First-principles data

We ran r2SCAN+U on trigonal CrLiNaCl₆ in P312, #149 and found that its unscreened plasma frequency is 0.92 eV, its rms Fermi velocity ⟨v_F²⟩^(1/2) is 1.09 ×10⁵ m/s, its ρλ is 68.9 ×10⁻¹⁶ Ω m², its plasma frequency along the direction where it is lowest is 0.67 eV, its ħω_p (max) is 1.28 eV and its resistivity–mean free path product along the best axis is 42.1 ×10⁻¹⁶ Ω m².
When rhombohedral Co₇La₃C₂ in R3̄m, #166 is calculated with r2SCAN, the unscreened plasma frequency is 1.38 eV, the rms Fermi velocity ⟨v_F²⟩^(1/2) is 1.72 ×10⁵ m/s, the ρλ is 49.3 ×10⁻¹⁶ Ω m², the plasma frequency along the direction where it is lowest is 0.88 eV, the ħω_p (max) is 1.58 eV and the resistivity–mean free path product along the best axis is 39.0 ×10⁻¹⁶ Ω m².
We ran r2SCAN on Hf3VIr12 in P4/mmm and found that its unscreened plasma frequency is 5.04 eV, its rms Fermi velocity ⟨v_F²⟩^(1/2) is 4.99 ×10⁵ m/s, its ρλ is 10.4 ×10⁻¹⁶ Ω m², its plasma frequency along the direction where it is lowest is 4.39 eV, its ħω_p (max) is 5.34 eV and its resistivity–mean free path product along the best axis is 9.34 ×10⁻¹⁶ Ω m².
When rhombohedral PtAg₆Cl₁₂ in R3̄, #148 is calculated with r2SCAN+rVV10, the unscreened plasma frequency is 0.74 eV, the rms Fermi velocity ⟨v_F²⟩^(1/2) is 1.18 ×10⁵ m/s, the ρλ is 117 ×10⁻¹⁶ Ω m², the plasma frequency along the direction where it is lowest is 0.18 eV, the ħω_p (max) is 0.90 eV and the resistivity–mean free path product along the best axis is 80.8 ×10⁻¹⁶ Ω m².